Within harmonic transition-state theory on r2SCAN+rVV10//rev-vdW-DF2, the elementary step Ti(CH3)Cl3* + SiH3* → Ti(CH3)Cl2* + SiH3Cl* on Si-terminated C54-TiSi2(111) (remark: the same calculation in rev-vdW-DF2 missed its lab check on barriers; a pose that displaces a surface atom is lower; a pose with a barely broken bond is lower) is found to have a log10 k_b (s⁻¹ per site, unit coverages) at 300 °C of 8.4.

the reaction cyclo[CCCHCHCH]* → CCHCHCHC* on Mo(110) precovered with 10.7 O per nm² (supercell area of 1.12 nm²) was studied in harmonic transition-state theory on r2SCAN+rVV10//rev-vdW-DF2 (remark: the same calculation in rev-vdW-DF2 missed its lab check on clean surfaces' barriers; the layer rearranges into a higher form than its reference, and a lower one may exist; the layer has a lower arrangement that the search missed; the barrier may be far too high, as the path may not begin at the reactant's lowest pose), where its lg(k_rev/s⁻¹) at 300 °C equals 0.4.

Within harmonic transition-state theory on rev-vdW-DF2, the reaction BC* → B* + C* on Si-terminated tetragonal WSi2(112) (remark: this method missed its lab check on barriers; an adsorbed atom has sunk below the surface; the surface itself rearranges) is found to have a log10 k_b (s⁻¹ per site, unit coverages) at 300 °C of 4.8.

the conversion of adsorbed Al(CH3)3 and adsorbed RhCl(PF3)2 into adsorbed Al(CH3)3Cl and adsorbed Rh(PF3)2 on Al/Rh-terminated RhAl(110) was studied in harmonic transition-state theory on r2SCAN+rVV10//rev-vdW-DF2 (remark: the same calculation in rev-vdW-DF2 missed its lab check on barriers; a pose with a barely broken bond is lower; only an estimate, as no saddle converged), where its log10 k_b (s⁻¹ per site, unit coverages) at 300 °C equals 7.7.

Within harmonic transition-state theory on rev-vdW-DF2, the reaction Ti(cyclo[CCHCHCHCH])(CH3)2(Cp)* → Ti(CH3)2(Cp)* + cyclo[CCHCHCHCH]* on N/Ti-terminated TiN(100) (remark: this method missed its lab check on barriers; a lower minimum than the products' lies just after the saddle; only an estimate, as no saddle converged) is found to have a log10 k_b (s⁻¹ per site, unit coverages) at 300 °C of 7.9.

CH3CCH(ads) → CH3CC(ads) + H(ads) on Al-terminated θ-phase CuAl2(001) was studied in harmonic transition-state theory on RPBE//rev-vdW-DF2 (remark: the surface itself rearranges), where its log10 k_b (s⁻¹ per site, unit coverages) at 300 °C equals 7.8.

Within harmonic transition-state theory on RPBE//rev-vdW-DF2, SiF2N(CH3)2(ads) → SiFN(CH3)2(ads) + F(ads) on Si-terminated tetragonal MoSi2(112) (remark: the surface itself rearranges) is found to have a log10 k_b (s⁻¹ per site, unit coverages) at 300 °C of 8.2.

the reaction HCl* → Cl* + H* on Rh(111) precovered with 7.9 CO per nm² (1.01 nm² cell) was studied in harmonic transition-state theory on RPBE//rev-vdW-DF2, where its log10 k_b (s⁻¹ per site, unit coverages) at 300 °C equals 5.7.

TiI4(ads) + AlH2(ads) → AlH2I(ads) + TiI3(ads) on Al-terminated γ-TiAl(110) was studied in harmonic transition-state theory on optB88-vdW//rev-vdW-DF2 (remark: the same calculation in rev-vdW-DF2 missed its lab check on barriers; a bond is so stretched that an adsorbate may be little more than its pieces; the path may rise further; only an estimate, as no saddle converged), where its log10 k_b (s⁻¹ per site, unit coverages) at 300 °C equals -1.4.

CH2NH(a) → CHNH(a) + H(a) on the Al-terminated (110) face of Al3Ta was studied in harmonic transition-state theory on rev-vdW-DF2 (remark: this method missed its lab check on barriers; a lower minimum than the products' lies just after the saddle), where its log10 k_b (s⁻¹ per site, unit coverages) at 300 °C equals 9.5.

the reaction CH3CH2OH* + F* → CH3CH2O* + HF* on the Ir(111) surface was studied in harmonic transition-state theory on rev-vdW-DF2 (remark: this method missed its lab check on barriers), where its log10 k_b (s⁻¹ per site, unit coverages) at 300 °C equals 12.8.

Al(CH3)2ClI(a) → Al(CH3)2Cl(a) + I(a) on the Al-terminated (110) face of Al3Ti was studied in harmonic transition-state theory on RPBE//rev-vdW-DF2 (remark: an adsorbate has partly split), where its log10 k_b (s⁻¹ per site, unit coverages) at 300 °C equals 8.8.